Q: What does scalar-relativistic MP2 give for the As–Y pair (neutral atoms, isolated) (lowest state found, head-on (180° c.m. scattering), c.m. energies) (remark: not checked against measurements)?
A: The r$_{min}$ at 3000 eV is 0.4368 Å.

Task: estimate the scalar-relativistic LDA result for the O–Cs pair (neutral atoms, isolated) (lowest state found, head-on (180° c.m. scattering), c.m. energies) (remark: not checked against measurements).
Answer: r$_{min}$ at 1 eV 1.507 Å, r$_{min}$ at 3 eV 1.445 Å, r$_{min}$ at 10 eV 1.315 Å, r$_{min}$ at 30 eV 1.146 Å, r$_{min}$ at 100 eV 0.926 Å and r$_{min}$ at 300 eV 0.699 Å

Q: What does scalar-relativistic ωB97M-V give for the B–Y pair (neutral atoms, isolated) (lowest state found, head-on (180° c.m. scattering), c.m. energies) (remark: not checked against measurements)?
A: The r$_{min}$ at 1 eV is 1.630 Å, the r$_{min}$ at 3 eV is 1.494 Å, the r$_{min}$ at 10 eV is 1.267 Å, the r$_{min}$ at 30 eV is 1.045 Å, the r$_{min}$ at 100 eV is 0.803 Å and the r$_{min}$ at 300 eV is 0.576 Å.

Task: estimate the scalar-relativistic r2SCAN result for the Na–Rb pair (neutral atoms, isolated) (lowest state found, head-on (180° c.m. scattering), c.m. energies) (remark: not checked against measurements).
Answer: r$_{min}$ at 1 eV 2.322 Å, r$_{min}$ at 3 eV 1.971 Å, r$_{min}$ at 10 eV 1.606 Å, r$_{min}$ at 30 eV 1.288 Å, r$_{min}$ at 100 eV 0.942 Å and r$_{min}$ at 300 eV 0.698 Å

Q: What does scalar-relativistic PBE0 give for the Sr–Sr pair (neutral atoms, isolated) (lowest state found, head-on (180° c.m. scattering), c.m. energies) (remark: not checked against measurements)?
A: The r$_{min}$ at 1000 eV is 0.636 Å and the r$_{min}$ at 3000 eV is 0.4552 Å.

Q: What does scalar-relativistic Hartree-Fock give for the Rb–Ag pair (neutral atoms, isolated) (lowest state found, head-on (180° c.m. scattering), c.m. energies) (remark: not checked against measurements)?
A: The r$_{min}$ at 1000 eV is 0.672 Å and the r$_{min}$ at 3000 eV is 0.4746 Å.

Q: What does scalar-relativistic Hartree-Fock give for the C–Sr pair (neutral atoms, isolated) (lowest state found, head-on (180° c.m. scattering), c.m. energies) (remark: not checked against measurements)?
A: The r$_{min}$ at 1000 eV is 0.3937 Å and the r$_{min}$ at 3000 eV is 0.2456 Å.

Task: estimate the scalar-relativistic ωB97M-V result for the Ga–Pb pair (neutral atoms, isolated) (lowest state found, head-on (180° c.m. scattering), c.m. energies) (remark: not checked against measurements).
Answer: r$_{min}$ at 300 eV 0.929 Å, r$_{min}$ at 1000 eV 0.685 Å and r$_{min}$ at 3000 eV 0.504 Å

Q: What does scalar-relativistic Hartree-Fock give for the K–Kr pair (neutral atoms, isolated) (lowest state found, head-on (180° c.m. scattering), c.m. energies) (remark: not checked against measurements)?
A: The r$_{min}$ at 1 eV is 2.606 Å, the r$_{min}$ at 3 eV is 2.249 Å, the r$_{min}$ at 10 eV is 1.866 Å, the r$_{min}$ at 30 eV is 1.503 Å, the r$_{min}$ at 100 eV is 1.103 Å and the r$_{min}$ at 300 eV is 0.809 Å.

Task: estimate the scalar-relativistic PBE0 result for an isolated pair of neutral Cl and Ca atoms (lowest electronic state found, head-on collision, by centre-of-mass energy) (remark: not checked against measurements).
Answer: r$_{min}$ at 1 eV 1.758 Å, r$_{min}$ at 3 eV 1.686 Å, r$_{min}$ at 10 eV 1.519 Å, r$_{min}$ at 30 eV 1.272 Å, r$_{min}$ at 100 eV 0.960 Å and r$_{min}$ at 300 eV 0.712 Å

Q: What does scalar-relativistic CCSD(T) give for the Na–Ca pair (neutral atoms, isolated) (lowest state found, head-on (180° c.m. scattering), c.m. energies) (remark: not checked against measurements)?
A: The r$_{min}$ at 1 eV is 2.515 Å, the r$_{min}$ at 3 eV is 2.049 Å, the r$_{min}$ at 10 eV is 1.541 Å, the r$_{min}$ at 30 eV is 1.214 Å, the r$_{min}$ at 100 eV is 0.865 Å and the r$_{min}$ at 300 eV is 0.610 Å.

Task: estimate the scalar-relativistic CCSD(T) result for the Se–Hf pair (neutral atoms, isolated) (lowest state found, head-on (180° c.m. scattering), c.m. energies) (remark: not checked against measurements; lacks spin-orbit coupling, which matters here; less sure, as one determinant describes the pair poorly).
Answer: r$_{min}$ at 100 eV 1.148 Å

Q: What does scalar-relativistic MP2 give for an isolated pair of neutral Rh and Ag atoms (lowest electronic state found, head-on collision, by centre-of-mass energy) (remark: not checked against measurements)?
A: The r$_{min}$ at 1000 eV is 0.699 Å and the r$_{min}$ at 3000 eV is 0.502 Å.

Q: What does scalar-relativistic LDA give for the O–Ru pair (neutral atoms, isolated) (lowest state found, head-on (180° c.m. scattering), c.m. energies) (remark: not checked against measurements)?
A: The r$_{min}$ at 1000 eV is 0.4418 Å and the r$_{min}$ at 3000 eV is 0.2886 Å.

Task: estimate the scalar-relativistic PBE0 result for the Mg–Cs pair (neutral atoms, isolated) (lowest state found, head-on (180° c.m. scattering), c.m. energies) (remark: not checked against measurements).
Answer: r$_{min}$ at 1000 eV 0.540 Å and r$_{min}$ at 3000 eV 0.3614 Å

Q: What does scalar-relativistic CCSD(T) give for an isolated pair of neutral K and Tc atoms (lowest electronic state found, head-on collision, by centre-of-mass energy) (remark: not checked against measurements)?
A: The r$_{min}$ at 3 eV is 1.941 Å, the r$_{min}$ at 10 eV is 1.605 Å, the r$_{min}$ at 30 eV is 1.338 Å, the r$_{min}$ at 100 eV is 1.042 Å, the r$_{min}$ at 300 eV is 0.807 Å and the r$_{min}$ at 1000 eV is 0.568 Å.